revPBE0 predicts that TiPdGe in F-43m (-0.75% biaxial strain in the (110) plane) has a calculated smallest direct gap of 2.673 eV, an energy relative to the unstrained structure of 1.442 meV per atom and an average in-plane stress (tensile positive) of -1.998 GPa.

r2SCAN50 gives GaAlAsSb in Pmm2 (at 4.5 GPa) a calculated band-gap energy of 3.06 eV.